rutile TiO2 with 1 Ti replaced by Sr and 2 interstitial hydrogen in a supercell of 16 formula units, most stable of the configurations considered, sp. gr. P1, a ≤ b (ideal rutile axes), single domain at 0 K, cell fixed at its stress-free shape and volume; r2SCAN+rVV10 with PBEsol's Born charges and ε∞ (remark: this method missed its lab check; the rutile cell can't hold a distortion that may lower it; undoped rutile TiO2 comes out much too soft); mean static permittivity: 119; static permittivity along a: 110; static permittivity along b: 96.1; static permittivity along c: 150
InGaZnO4 (space group P2/m), Ga on Zn's site next to a vacancy of Zn, Ga and Zn ordered in rows, charge 0, spin 1/2, about Cs symmetry, nucleus: O with 1 Zn at 2.02 Å and 3 In at 2.15 to 2.19 Å, 2.71 Å from the atom with the most spin; r2SCAN on HSE06 geometries (remark: this charge is never the stable one; the sign means little, as η is near 1); quadrupole coupling eQVzz/h of ¹⁷O: 0.87 MHz
MoI3 adsorbed on Mo(110); rev-vdW-DF2 (remark: a bond is so stretched that an adsorbate may be little more than its pieces; some starts fell apart, so it may be short-lived); shortest bond from adsorbate Mo to surface Mo: 2.44 Å; shortest bond from adsorbate I to surface Mo: 2.79 Å; longest Mo-I bond length within the adsorbate: 2.90 Å
Ru (space group P63/mmc), cleavage through a sheet of interstitial H in the (0001) plane, 3.95 H per nm² or 1 per 4 primitive cells of the plane, neutral cell, cut between atomic planes 2.13 Å apart; DFT (r2SCAN); change in the relaxed work of separation per H atom (its segregation energy from the crystal to the new surface, negative if it embrittles): -1.00 eV; relative change in the relaxed work of separation (from the pure crystal's): -11.1 %
copper (Cu) (space group Fm-3m), iridium replacing copper at the pure edge (1/2)⟨110⟩ dislocation, b = 1/2⟨110⟩, ξ ∥ ⟨112⟩, (111) glide plane, defect repeated periodically every 8.7 Å along the line; RPBE on PBEsol geometries (remark: the same calculation in r2SCAN missed its lab check); binding energy to the dislocation (positive if they attract): -0.01 eV
amorphous SiO2 with 4.1 OH/nm², reaction O-H* + RuCp2 → O-Ru(C5H5)* + CpH (RuCp2 = bis(cyclopentadienyl)ruthenium) at a full inhibitor layer of acetic acid (bound by AcOH + OH* → C2H3O2* + H2O; 3.4 per nm²), less one molecule per cell,, 10 Pa gas pressure, 1.45 nm² cell; transition-state theory on r2SCAN+rVV10 (remark: not checked against measurements; one patch of a glass that a learned potential made; the slab has a lower form; with estimated vibrations); Arrhenius activation energy of the reaction from the adsorbed state (250 °C): 2.22 eV; log10 of the prefactor of the reaction from the adsorbed state in s⁻¹ (250 °C): 11.6; log10 of the rate constant of the reaction from the adsorbed state in s⁻¹ (250 °C): -9.8; log10 of the reverse rate constant in s⁻¹ (250 °C): 3.1; Arrhenius activation energy of desorption of the gaseous product (250 °C): 1.19 eV; log10 of the prefactor of desorption of the gaseous product in s⁻¹ (250 °C): 18.0
zirconium-terminated P6/mmm Zr4Al3(10-10) with an atomically flat, uncontaminated surface, cleaved so that the top layer lies 0.79 Å above the next layer, (Al), 1×1 cell; DFT (r2SCAN) (remark: not checked against measurements); fraction of electrons reflected into another band: 0.07
gas-phase dissociative electron attachment e⁻ + Si(O)MeCl → Si(O)Me⁻ + Cl; ωB97M-V//ωB97X-D3(BJ) (remark: not checked against measurements); thermochemical threshold energy at 0 K: 2.69 eV
amorphous Al2O3 with 7.2 OH per nm², reaction O-H* + HfCpCl3 → O-Hf(C5H5)Cl2* + HCl (HfCpCl3 = trichloro(cyclopentadienyl)hafnium), 1.11 nm² cell, gas at 10 Pa; transition-state theory on r2SCAN+rVV10 (remark: this method missed its lab check on sticking probabilities; a higher saddle may lie on the way; a lower path may exist; includes a surface proton's move; one patch of a glass that a learned potential made; other bonds change too; the slab has a lower form; with estimated vibrations); log10 of the net rate per site in s⁻¹, ignoring competing reactions (150 °C): 3.2; log10 of the net rate per site in s⁻¹, ignoring competing reactions (250 °C): 4.1; log10 of the net rate per site in s⁻¹, ignoring competing reactions (350 °C): 4.0; log10 of the net rate per site in s⁻¹, ignoring competing reactions (450 °C): 4.0
aqueous conversion of [BiCl(OH)(H2O)4]⁺ (pentagonal pyramidal, singlet) to [BiCl(OH)(H2O)2]⁺ (seesaw, singlet), balanced with H2O(l); PBE0-D3(BJ)/SMD//B3LYP-D4 with no outer waters (remark: not checked against measurements); standard Gibbs energy change at 25 °C: -8.1 kJ/mol
amorphous HfO2 and amorphous SiO2 between TiN(001) electrodes with 1.7 more O per nm², model's 20 Ti atoms bonded to five N and one O in the electrode in a stack; PBEsol on r2SCAN geometries (remark: atoms' shifts narrowly missed their lab check; one small model of the interface); mean initial-state Ti 2p binding-energy shift (relative to the mean line inside the electrode): 0.37 eV; lowest initial-state Ti 2p binding-energy shift (relative to the mean line inside the electrode): 0.03 eV; highest initial-state Ti 2p binding-energy shift (relative to the mean line inside the electrode): 0.83 eV
gas-phase reaction RuCp2 + HF → RuCpF + CpH; ωB97M-V//PBE0-D3(BJ) (remark: not checked against measurements); reaction enthalpy at 298 K: 252.2 kJ/mol; Gibbs energy of reaction at 298 K and 1 bar: 231 kJ/mol; Gibbs energy of reaction at 500 K and 1 bar: 218 kJ/mol; Gibbs energy of reaction at 700 K and 1 bar: 206 kJ/mol
non-crystalline In–Ga–Zn oxide with [In]:[Ga]:[Zn] = 2:1:2, O atom (of those within 4 Å) whose 1s level changes most at an O vacancy (charge 0); DFT (r2SCAN) (remark: such values missed their lab check; a learned potential made the glass; some sites may ionize in a larger cell); size of the quadrupole coupling C_Q of ¹⁷O (mean over 16 sites): 3.40 MHz; size of the quadrupole coupling C_Q of ¹⁷O (lowest of 16 sites): 0.67 MHz; size of the quadrupole coupling C_Q of ¹⁷O (highest of 16 sites): 5.24 MHz; scatter (1σ) of the size of the quadrupole coupling C_Q of ¹⁷O (over 16 sites): 1.34 MHz; size of the quadrupole coupling C_Q of ¹⁷O (mean over the 4 sites where it's bonded to 2 Ga and 1 Zn): 4.39 MHz; size of the quadrupole coupling C_Q of ¹⁷O (mean over the 4 sites where it's bonded to 2 In and 2 Zn): 2.92 MHz
gaseous HfCp2(OH)2, name: bis(cyclopentadienyl)dihydroxohafnium; PBE0-D3(BJ)//ωB97X-D3(BJ) (remark: not checked against measurements; more diffuse functions might bind the anion more; the ion is at best metastable); adiabatic electron affinity: -0.42 eV; anion vertical detachment energy: 0.27 eV
non-crystalline In–Ga–Zn oxide with [In]:[Ga]:[Zn] = 1:2:1, Zn atom (bonded to 5 O; 3.47 Å from the defect) at an O vacancy (charge +2; the missing O was bonded to 2 Ga and 1 Zn; nearest metals Zn at 2.2 Å, Ga at 2.3 Å, Ga at 2.6 Å, Zn at 3.3 Å and Zn at 3.5 Å); HSE06 on r2SCAN geometries (remark: such values missed their lab check; a learned potential made the glass); quadrupole coupling C_Q of ⁶⁷Zn: 16.0 MHz
non-crystalline In–Ga–Zn oxide with [In]:[Ga]:[Zn] = 3:1:2, O atom (neighbours Ga at 1.82 Å (which has 4 O), Zn at 1.93 Å (4 O), Zn at 1.97 Å (4 O); 3.84 Å from the defect) at an O vacancy holding one H (charge -1; as H on metal; the missing O was bonded to 2 In and 1 Ga; nearest metals Ga at 1.8 Å, In at 2.2 Å, In at 2.4 Å, Ga at 3.4 Å and Zn at 3.5 Å); HSE06 ΔSCF on r2SCAN geometries (remark: not checked against measurements; a learned potential made the glass; it may ionize in a larger cell; metals trap two of the electrons, and in HSE06 such forms are almost never as stable as charge +1; without the cell's charged background, about 0.2 eV higher per unit of positive charge); core-level O 1s binding-energy shift (relative to its element's mean in the defect-free film): -0.40 eV
the aqueous oxidation of the Si-Si bond of SiH2(OH)-SiH2CH3 (a cluster model of carbon-doped silicon) by peracetic acid, 3 further explicit waters, etchant at 1 mol/L, multistep oxidation; ωB97M-V/C-PCM//B3LYP-D4 (remark: this method missed its lab check; the change with temperature is unreliable); log10 of the Eyring rate per bond in s⁻¹ (80 °C, 1 mol/L of etchant): -1.5
surface reaction Al(acac)(CH3)2(ads) → Al(CH3)2(ads) + acac(ads) on Al3Sc(111) with Al/Sc termination, acac: acetylacetonate; harmonic transition-state theory on rev-vdW-DF2 (remark: this method missed its lab check on barriers; an earlier saddle may be higher); log10 of the forward rate constant in s⁻¹ (200 °C): 9.7; log10 of the forward rate constant in s⁻¹ (300 °C): 10.3; log10 of the forward rate constant in s⁻¹ (400 °C): 10.7; log10 of the backward rate constant in s⁻¹ (300 °C, per site at unit coverages): 9.0; log10 of the reaction probability per collision from the gas (300 °C): 0.0
vanadium-on-hafnium defect in a suspended monolayer of 1T-HfSe2; dielectric-dependent range-separated hybrid r2SCAN; most stable charge with Fermi level in mid gap: -1 e; highest stable charge: 0.00 e; lowest stable charge: -2 e
aqueous cleavage of the Si-N bond of Si(OH)3-N(SiH3)2 (a cluster model of silicon nitride) by water (helped by NH4⁺), 3 added explicit waters, c(etchant) = 1 mol/L, along the associative path; r2SCAN-D4/SMD//B3LYP-D4 (remark: this method missed its lab check; in ωB97M-V/SMD it lies below a neighboring minimum, so is no barrier from that side); Gibbs energy of the second transition state relative to the separated reactants (Si-N breaks and 2 H transfers, 25 °C): 73.0 kJ/mol
amorphous In-Ga oxide (In:Ga = 1:1), O atom (bonded to 2 In and 2 Ga at 1.94 to 2.25 Å), defect-free, quenched sample 2; LAK on r2SCAN geometries (remark: such values missed their lab check; a learned potential made the glass); quadrupole coupling C_Q of ¹⁷O: 2.41 MHz
free-standing ZrO2 slab (parent phase: monoclinic P21/c, orientation: (010), cation layers: 6), 27 Å² surface cell, 1 NH3 added to each of the top and bottom faces; r2SCAN+rVV10 (remark: not checked against measurements); change from the bulk in the spacing between cation layers 1 and 2 (counted from the surface, mean of both faces): -0.2 %; change from the bulk in the spacing between cation layers 2 and 3 (counted from the surface, mean of both faces): 0.3 %; change from the bulk in the spacing between cation layers 3 and 4 (counted from the surface, mean of both faces): -0.2 %
dissociation of adsorbed NH3 into NH2* and H* on Al-terminated Al3Ti(110); rev-vdW-DF2; N-H distance in the transition state (breaking bond): 1.57 Å; magnitude of the transition state's imaginary frequency (rigid slab): 1232 cm-1; net Bader charge on the adsorbate in the transition state: -0.96 e; zero-point correction to the forward barrier: -0.24 eV
amorphous Si3N4 with surface densities of 4.3 NH2 and 4.3 NH per nm², reaction [C4H7O2]* + Ru(EtCp)2 → EtCp* + [C4H7O2]Ru(EtCp) (Ru(EtCp)2 = bis(ethylcyclopentadienyl)ruthenium) at a full inhibitor layer of butanoic acid (bound by nPrCOOH + NH2* → C4H7O2* + NH3; 4.3 per nm²), 10 Pa gas pressure, 1.16 nm² cell; transition-state theory on r2SCAN+rVV10 (remark: not checked against measurements; from a constrained structure, not a true saddle; its edge-sharing tetrahedra may be unusually reactive; one patch of a glass that a learned potential made; the final products' energy is unknown; the slab has a lower form; with estimated vibrations); log10 of the net rate per site in s⁻¹, ignoring competing reactions (150 °C): -91.1; log10 of the net rate per site in s⁻¹, ignoring competing reactions (250 °C): -74.0; log10 of the net rate per site in s⁻¹, ignoring competing reactions (350 °C): -62.3
single SnSe sheet adopting the SnS crystal structure, at +2% strain along the armchair axis with the other axis held, in a form with the polar displacement turned along the zigzag axis, on the polar form's lattice; DFT (LDA) (remark: not checked against measurements); energy relative to the polar form: 3.01 meV per 4-atom cell
F-terminated m-HfO2(-111) (18.3 F nm⁻²), ligand transfer F* + SiCl4 → Cl* + SiFCl3, which hands Cl to a top Hf atom (originally bonded to 5 F and 3 O; already with 1 Cl in place of as many F), 1.31 nm^2 surface supercell; r2SCAN+rVV10 (remark: the starting surface has a lower form; the surface is metastable, as it has a lower form); Bader charge of the reacting F atom at the transition state: -0.83 e; Bader charge of the reacting Si atom at the transition state: 3.03 e; Bader charge of the reacting Cl atom at the transition state: -0.68 e
second intermediate in the aqueous cleavage of the Si-N bond of Si(NH2)2(OH)-N(SiH3)2 (a cluster model of silicon nitride) by HF with H3O⁺, 3 further explicit waters, etchant at 1 mol/L, its parts already together, associative path; at this point: adduct; B3LYP-D4/C-PCM; Si-N distance (bond to the leaving group): 1.736 Å; Si-F distance (new bond): 1.641 Å; angle between the new bond and the bond to the leaving group: 115 degrees
α-Zr5Si4; rev-vdW-DF2; highest phonon frequency, without LO-TO splitting: 396 cm-1; zero-point energy: 0.042 eV/atom; vibrational entropy at 298 K per mole of formula units: 235.3 J/(mol K)
Si(OH)2F-SiH3 + HO2⁻ reaction in water (Si–Si bond oxidation, silicon cluster model), 3 extra explicit H2O, [etchant] = 1 M, multistep oxidation pathway; PBE0-D3(BJ)/SMD//B3LYP-D4 (remark: this method missed its lab check; the change with temperature is unreliable); log10 of the Eyring rate per bond in s⁻¹ (80 °C, 1 mol/L of etchant): 8.0
monoclinic HfO2(001) slab supported on non-crystalline SiO2, O atom (bonded to 1 H at 0.96 Å and 3 Hf at 2.18 to 2.28 Å; bonded to the added H; 4.5 Å into the monoclinic HfO2 from the interface) at interstitial H (charge +1; 4.8 Å into the monoclinic HfO2 from the interface) in a stack; PBEsol ΔSCF on HSE06 geometries (remark: atoms' shifts narrowly missed their lab check; one small model of the interface); core-level O 1s binding-energy shift (relative to the mean line inside the monoclinic HfO2 without the defect): 2.10 eV; initial-state part of the O 1s shift (relative to the mean line inside the monoclinic HfO2 without the defect): 1.35 eV; final-state (screening) part of the O 1s shift (relative to the mean line inside the monoclinic HfO2 without the defect): 0.75 eV
wurtzite Ga0.75Sc0.25N with Gd on 8.33% of the cation sites, stress-free, one quasi-random Ga32Sc12Gd4N48 cell, single domain; hybrid DFT (HSE06) (remark: not checked against measurements); piezoelectric constant e33: 1.80 C/m²; piezoelectric constant e31: -0.52 C/m²; piezoelectric constant e15: -0.27 C/m²; piezoelectric constant e31,f of a clamped film: -1.44 C/m²
transition state for CH3CH2SH + cyclo[OSiH2OSiH2OSiH2] → CH3CH2SSiH2OSiH2OSiH2OH in the gas phase, singlet path; second reactant: a molecular model of a siloxane ring of three Si; surface modeled: silica; ωB97X-D3(BJ); H-S distance (breaking bond): 1.81 Å; H-S Mayer bond order (breaking bond): 0.41; Si-O distance (breaking bond): 1.83 Å; Si-O Mayer bond order (breaking bond): 0.69; H-O distance (forming bond): 1.08 Å; H-O Mayer bond order (forming bond): 0.58